First-principles data

Q: What does r2SCAN give for the (111) surface of Cd6TiO8 in Fm-3m (remark: may be polar)?
A: The surface energy is 1.32 J/m².

Task: estimate the HSE06 result for SrLaAlGeN4 in I-4.
Answer: theoretical band gap 3.89 eV

Task: estimate the r2SCAN result for CaMg3Ni2H8 in P2_1.
Answer: energy above competing phases 14 meV/atom

Task: estimate the r2SCAN result for a (11-1) slab of Os4ZnAl6Si in P2 (remark: may be polar).
Answer: surface energy 2.24 J/m²

Task: estimate the r2SCAN result for LaRu2SiN in Cmcm.
Answer: magnetic moment 0.00 μB per atom

Task: estimate the DD-r2SCANH with spin-orbit coupling result for Zr5Ti7O24 in Pc.
Answer: excess of the least direct gap over the band gap by DD-r2SCANH 0.00 eV

Q: What does r2SCAN+rVV10 give for AlNbBr8 in Cmcm?
A: The formation energy is -1.10 eV per atom.

Q: What does HSE06 give for Al3VO6 in R-3?
A: The theoretical band gap is 2.43 eV.

Q: What does r2SCAN give for Zr(TeO3)2 in P41212?
A: The theoretical band gap is 3.70 eV.

Task: estimate the r2SCAN+rVV10 result for La5Ga12 in R-3m.
Answer: volume 23.2 Å³ per atom

Task: estimate the r2SCAN result for Zr2AgH3 in P4/mmm (remark: the magnetic order is undecided).
Answer: largest atomic moment 0.44 μB, magnetisation 0.03 T, size of the spin polarisation at Fermi level 8 % and lead of parallel spins over the best other order 4 meV per magnetic atom

Task: estimate the HSE06 result for InBrF2 in I4_1/amd.
Answer: theoretical band gap 4.08 eV